DFT results

O-site N near the a-Al2O3/a-InGa3Zn2O8 interface, 6.3 Å into the amorphous InGa3Zn2O8 from interface 1 by HSE06 (remark: one site in one model; shallow levels aren't counted; includes a wider rearrangement of the stack; a more oxidized form may be more stable) => most stable defect charge state with the Fermi energy at the amorphous InGa3Zn2O8 valence-band edge 5 e, stable defect charge for the Fermi level at the bottom of the conduction band of amorphous InGa3Zn2O8 -1 e